DFT results

According to r2SCAN, the (010) surface of orthorhombic Cu2GeS3 (space group Fdd2) (film thickness 16.7 Å) has a mean distance to the nearest neighbour of 2.236 Å, a distance between the film's outermost nuclei of 15.44 Å and a shortest distance between two atoms of 2.174 Å.